YCuP(110) slab (I41md, no. 109), 4.1 Å slab by PBEsol -> work function 3.27 eV
MoNiAu2 (P4mm), (110) surface, 7.8 Å film by vdW-DF3-opt1 -> work function 5.06 eV
Hf2CSe(11-20) slab (R3m, no. 160), 6.8 Å slab by r²SCAN -> work function 3.82 eV
Nb2RuCo3(10-10) slab (P63/mmc, no. 194), 8.2 Å slab by PBEsol -> work function 4.29 eV
Rh3Sn4 (R-3m), (10-11) surface, 7.0 Å film by vdW-DF-C09 -> work function 4.28 eV
LaRhGe(001) slab (C2/m, no. 12), 10.4 Å slab by r2SCAN+SOC -> work function 2.52 eV
TiCoNiZn(110) slab (F-43m, no. 216), 4.1 Å slab by HISS (remark: doubtful) -> work function 4.20 eV
ordered Ba0.75Ca0.25(110) slab (P4/mmm, no. 123), 6.8 Å slab by PBEsol -> work function 2.46 eV
ZrSnSe4, Ga(Sn) in a sheet, with 25% gallium by MVS -> work function 6.70 eV
LaSb2 (lanthanum diantimonide) (P21/c, no. 14), (010) facet, 3.6 Å slab by PBEsol -> work function 3.49 eV
ZrMnGe, (001) film, about 14 Å thick (on the ordered crystal's own axes), with Ta for the outermost Zr by LDA -> work function 3.75 eV
MgHf2Ni2, (100) film, about 7 Å thick (on the ordered crystal's own axes), with Zr for the outermost Hf by rev-vdW-DF2 -> work function 3.97 eV
KBiTe2 (R-3m), (10-10) surface, 3.9 Å film by LDA -> work function 4.51 eV
Ta2Ni3Ge(10-10) slab (P63/mmc, no. 194), 4.2 Å slab by HSE12 -> work function 4.06 eV
Mg2PtSn(0001) slab (P63/mmc, no. 194), 4.2 Å slab by r²SCAN (remark: doubtful) -> work function 2.58 eV
ZrIr4Sn6, (001)-cut slab, ≈10-Å-thick layer with the outermost Sn substituted by Ge, indices in the ordered crystal's lattice basis by PBEsol -> work function 4.77 eV
HfZrSn(10-10) slab (P-62m, no. 189), 13.3 Å slab by r2SCAN+SOC -> work function 3.87 eV
BaCuSn3 (I4mm), (100) surface, 7.3 Å film by PBEsol -> work function 3.76 eV
Nb5Te4(101) slab (I4/m, no. 87), 10.3 Å slab by r²SCAN -> work function 4.15 eV
Co3Ga, (100)-cut slab, ≈7 Å thick, Ga → Al substitution at the outermost Ga sites by HSE06 -> work function 4.18 eV
AuSn4, (010)-cut slab, ≈12 Å thick, Sn → In substitution at the outermost Sn sites by PBEsol (remark: doubtful) -> work function 3.96 eV
TiNbSi4(110) slab (F222, no. 22), 4.1 Å slab by PBEsol -> work function 4.21 eV
TiCoSn(11-20) slab (P63/mmc, no. 194), 8.8 Å slab by PBEsol -> work function 4.61 eV
Ti2NbIn (Cmcm), (001) surface, 4.7 Å film by HSE06 (remark: doubtful: the cells may differ in a second way, such as a distortion that only some of them made, so their differences needn't come from the stated change) -> work function 4.40 eV
Rh3Ni2CuAl6(001) slab (C2/m, no. 12), 18.7 Å slab by r2SCAN+rVV10 -> work function 4.91 eV
SnBiSe (P3m1, no. 156), 2D form, layer count 2 by HISS+SOC (remark: doubtful) -> work function 3.62 eV
SrPdMnGe2 (I-4m2), (100) surface, 8.5 Å film by PBEsol -> work function 3.83 eV
AgTeI (C2/m), (110) surface, 11.7 Å film by HISS+SOC -> work function 5.97 eV
V2W(10-10) slab (P63/mmc, no. 194), 8.5 Å slab by HSE12 -> work function 4.53 eV
YCu4Zn2 (I4/mmm), (101) surface, 7.8 Å film by PBEsol -> work function 4.66 eV
Sr5Ga2 (C2/c), (100) surface, 9.0 Å film by optB88-vdW (remark: doubtful) -> work function 2.47 eV
IrPt(100) slab (P4/nmm, no. 129), 5.5 Å slab by vdW-DF -> work function 5.58 eV